Computed values

compound & space group & system & theory & remark & ΔEf [eV] \\
\hline
ZrTaSn2Se8 & P2/m, #10 & neutral native Zr interstitial (Zr_i), 36-atom cell, from the pure elements & optB88-vdW & doubtful: it includes the strain energy of another functional's geometry & -2.7 \\
V2Ru3Ir3 & P-6m2 & neutral Ru vacancy, 24-atom cell, from the pure elements & r2SCAN & - & 2.2 \\
CaAuBi & R-3m, #166 & neutral antisite Ca on the Au sublattice (Ca_Au), 24-atom cell, from the pure elements & PET-OMAD-S (machine-learned potential) & - & 0.2 \\
CdSnZn2O4 & Pm, #6 & neutral Zn monovacancy (V_Zn) (site 1 of 2), 32-atom cell, from the pure elements & vdW-DF-cx & doubtful: a label or description may not fit the structure that was computed & 4.2 \\
ScTaC2 & Pmmn, #59 & neutral Sc monovacancy (V_Sc), 32-atom cell, from the pure elements & PET-OMAD-S (machine-learned potential) & - & 7.5 \\
HfTa2Si2 & P4/mbm & neutral Ta vacancy, 30-atom cell, from the pure elements & SCAN+rVV10 & doubtful: it includes the strain energy of another functional's geometry & 2.9 \\
Hf4InC2As & P-6m2, #187 & neutral antisite C on the As sublattice (C_As), 32-atom cell, from the pure elements & r2SCAN+SOC & doubtful: it includes the strain energy of another functional's geometry & 2.8 \\
LaAl3Si & I4mm & neutral Al vacancy (4-fold site), 25-atom cell, from the pure elements & PBEsol & - & 0.7 \\
In5P4Sb & Cm & neutral Sb interstitial, 30-atom cell, from the pure elements & LDA & doubtful: it includes the strain energy of another functional's geometry & 2.8 \\
Yb3Pd4 & R-3, #148 & neutral He at an interstitial site (He_i), 28-atom cell, Pd-rich & r2SCAN & doubtful: it includes the strain energy of another functional's geometry & 1.7 \\
Sr2ZnO3 & Immm, #71 & neutral Zn monovacancy (V_Zn), 30-atom cell, from the pure elements & N12 & doubtful: it includes the strain energy of another functional's geometry & 3.5 \\
PdNF & P-1, #2 & neutral Pd monovacancy (V_Pd), 36-atom cell, from the pure elements & PBEsol & - & 0.6 \\
Ga2Al3Sb5 & I-4m2 & neutral Sb vacancy (next to 4 Ga), 30-atom cell, from the pure elements & r2SCAN & - & 3.4 \\
Ba3SrTa2O9 & P63/m, #176 & neutral antisite Sr on the Ta sublattice (Sr_Ta), 30-atom cell, from the pure elements & r2SCAN & doubtful: the cell, or its vacuum, may be too small for this result & 9.9 \\
W3MoSe3Te5 & Cm, #8 & neutral Te monovacancy (V_Te) (site 2 of 5), 24-atom cell, from the pure elements & optB88-vdW & doubtful: it includes the strain energy of another functional's geometry & 2.2 \\
Mg7Au & Fm-3m, #225 & neutral O at an interstitial site (O_i), 64-atom cell, Au-rich & HSE06 & doubtful: it includes the strain energy of another functional's geometry & -4.6 \\